r²SCAN gives Sn3Ge3Si2 (space group No. 156) a lowest optical phonon frequency at Γ (imaginary shown as negative) of 40.42 cm-1.

GGA-PBEsol gives GaZn3Mn4Si4 (space group No. 38) (at the lattice parameters of Mn4Zn3GaGe4) a lowest optical phonon frequency at Γ (imaginary shown as negative) of 100.1 cm-1.

MACE-MPA-0 (machine-learned potential) gives CdNiNb (space group No. 216) a lowest optical phonon frequency at Γ (imaginary shown as negative) of 183.3 cm-1.

GGA-PBEsol gives W4ZrSc (space group No. 216) (under biaxial strain of -0.75% in the (111) plane) a lowest optical phonon frequency at Γ (imaginary shown as negative) of 130.3 cm-1.

MACE-MPA-0 (machine-learned potential) predicts that AuIrV6 (space group No. 200) has a lowest optical phonon frequency at Γ (imaginary shown as negative) of 80.97 cm-1.

GGA-PBEsol gives CdLaYAl (space group F-43m) (on the lattice of MgLaYAl) a lowest optical phonon frequency at Γ (imaginary shown as negative) of 99.60 cm-1.

r²SCAN gives Al4CO4 (space group No. 82) a lowest optical phonon frequency at Γ (imaginary shown as negative) of 272.3 cm-1.

GGA-PBEsol gives ZnMg3O4 (space group No. 47) (at 12 GPa) a lowest optical phonon frequency at Γ (imaginary shown as negative) of 173.5 cm-1, an average lattice thermal conductivity at 300 K of 30.16 W/m-K and an isotropic average of the lattice thermal conductivity tensor at 300 K in the absence of isotopic disorder of 31.83 W/m-K.

MACE-MPA-0 (machine-learned potential) gives Sc2SrO4 (space group No. 62) a lowest optical phonon frequency at Γ (imaginary shown as negative) of 84.17 cm-1.

GGA-PBEsol predicts that AlWNb (space group No. 74) has a lowest optical phonon frequency at Γ (imaginary shown as negative) of 79.21 cm-1.

r²SCAN+D3(BJ) predicts that PtNa2I6 (space group No. 148) (uniaxial strain ∥ [11-20]: +3%) has a lowest optical phonon frequency at Γ (imaginary shown as negative) of 34.18 cm-1.

PET-OMAD-S (machine-learned potential) gives AlTa8 (space group No. 139) (under biaxial strain of +1% in the (001) plane, other dimensions fixed) a lowest optical phonon frequency at Γ (imaginary shown as negative) of 50.59 cm-1.

r²SCAN gives Rb3CsH4Se4 (space group No. 1) (uniaxial strain ∥ [100]: -1%) a lowest optical phonon frequency at Γ (imaginary shown as negative) of 26.12 cm-1, an orientationally averaged electronic relative permittivity εr,∞ of 2.867 and a directionally averaged long-wavelength refractive index of 1.693.

GGA-PBEsol gives ScK3Cl6 (space group No. 148) a lowest optical phonon frequency at Γ (imaginary shown as negative) of 56.83 cm-1, an orientationally averaged electronic relative permittivity εr,∞ of 2.653, a directionally averaged long-wavelength refractive index of 1.629 and a double refraction (ne − no) of 0.023.

LDA gives AlRhBr6 (space group No. 5) a lowest optical phonon frequency at Γ (imaginary shown as negative) of 74.82 cm-1.

PBEsol+D4 predicts that ZnNa2SiSe4 (space group No. 121) has a lowest optical phonon frequency at Γ (imaginary shown as negative) of 75.40 cm-1, an orientationally averaged electronic relative permittivity εr,∞ of 6.621, a directionally averaged long-wavelength refractive index of 2.573 and a double refraction (ne − no) of 0.347.